Calculated properties

[r2SCAN+rVV10] ZnFeSn6O8 (space group F-43m): ρ_calc = 6.64 g/cm3, atomisation energy per atom = 4.62 eV per atom
[r2SCAN] DyRhBi (space group Pnma): ρ_calc = 11.77 g/cm3, signed distance to the hull of all other phases (positive above) = 26 meV atom⁻¹, total DOS at the Fermi energy = 0.47 per eV per atom